First-principles data

Task: estimate the DFT-PBEsol result for mercury substituting for gold (Hg(Au)) (next to 4 Ag and 8 Au) in tetragonal Au₅Ag₄ [I4/mmm] (1 of 15 replaced).
Answer: density of states within about 0.4 eV of the Fermi level 0.298 states/eV per atom

Task: estimate the DFT-HSE06 result for RuSnSe [P21/c].
Answer: density of states within about 0.4 eV of the Fermi level 0.561 states/eV per atom

Task: estimate the DFT-HSE06 result for bismuth substituting for iron (Bi(Fe)) in L21 Co₂FeSi (with 25% bismuth).
Answer: density of states within about 0.4 eV of the Fermi level 0.106 states/eV per atom, spin polarisation near the Fermi level 74.79 %, net spin moment of the cell 20.95 μB and largest spin moment on one atom 3.252 μB

Task: estimate the DFT-PBEsol result for a neutral Ga vacancy in Pt6AuGa [P4/mmm] (32-atom cell).
Answer: density of states within about 0.4 eV of the Fermi level 0.894 states/eV per atom

Task: estimate the HSE06+D3(BJ) result for phosphorus substituting for sulfur (P(S)) (next to 1 Mo and 2 Re) in orthorhombic NbMo₂ReS₈ [Pmm2] (1 of 16 replaced).
Answer: density of states within about 0.4 eV of the Fermi level 0.161 states/eV per atom

Task: estimate the DFT-r2SCAN result for gadolinium substituting for lanthanum (Gd(La)) in tetragonal BaLaO [P4/nmm] (1 of 8 replaced) (remark: doubtful: the cell isn't fully relaxed).
Answer: density of states within about 0.4 eV of the Fermi level 0.624 states/eV per atom, spin polarisation near the Fermi level 12.74 %, net spin moment of the cell 8.96 μB and largest spin moment on one atom 6.956 μB

Q: What does DFT-HSE06 give for cadmium substituting for aluminum (Cd(Al)) in cubic ZrCu₄Al [F4̄3m] (with 12.5% cadmium)?
A: The density of states within about 0.4 eV of the Fermi level is 0.427 states/eV per atom.

Q: What does DFT-r2SCAN give for a neutral missing palladium atom (V(Pd)) (site 2 of 5) in tetragonal Y₃TaPd₁₂ [P4/mmm] (32 atoms per supercell)?
A: The density of states within about 0.4 eV of the Fermi level is 0.251 states/eV per atom.

Task: estimate the DFT-HSE06 result for molybdenum substituting for iron (Mo(Fe)) (site 2 of 3) in orthorhombic Fe₄Co₃NiB₄ [Amm2] (1 of 12 replaced).
Answer: density of states within about 0.4 eV of the Fermi level 0.251 states/eV per atom, spin polarisation near the Fermi level -13.00 %, net spin moment of the cell 47.53 μB and largest spin moment on one atom 3.113 μB

Task: estimate the r²SCAN+SOC result for indium substituting for platinum (In(Pt)) in MoPt2-type WPt₂ (with 10% indium).
Answer: density of states within about 0.4 eV of the Fermi level 0.524 states/eV per atom

Task: estimate the r²SCAN-L result for tetragonal V₂W [I4/mmm].
Answer: density of states within about 0.4 eV of the Fermi level 1.227 states/eV per atom

Task: estimate the DFT (LDA) result for gallium substituting for indium (Ga(In)) (next to 12 In) in cubic YIn₇ [Fm3̄m] (1 of 28 replaced).
Answer: density of states within about 0.4 eV of the Fermi level 0.483 states/eV per atom

Task: estimate the DFT-r2SCAN result for hexagonal Zr₂CrTi₃ [P6₃/mmc].
Answer: density of states within about 0.4 eV of the Fermi level 1.316 states/eV per atom

Q: What does DFT-r2SCAN give for a neutral missing silicon atom (V(Si)) in monoclinic Hf₅C₃Si₂ [C2/m] (30 atoms per supercell)?
A: The density of states within about 0.4 eV of the Fermi level is 0.307 states/eV per atom.

Q: What does DFT (LDA) give for tetragonal MgTi₂O₄ [I4₁/amd]?
A: The density of states within about 0.4 eV of the Fermi level is 0.584 states/eV per atom.

Task: estimate the DFT (LDA) result for calcium substituting for magnesium (Ca(Mg)) (next to 8 Pt and 4 Zn) in monoclinic Mg₃Pt₄Zn [C2/m] (1 of 12 replaced).
Answer: density of states within about 0.4 eV of the Fermi level 0.244 states/eV per atom